| Crystal | Symmetry | System | Method | Result |
|---|---|---|---|---|
| AgMg2AlSe4 | I-42m | - | mBJ | hole mass (harmonic mean over directions) 2.041 m_e |
| In3BN3P | P3m1, no. 156 | ε_biax = -2% in the (11-20) plane | r2SCAN meta-GGA | volume 14.5 Å³/atom |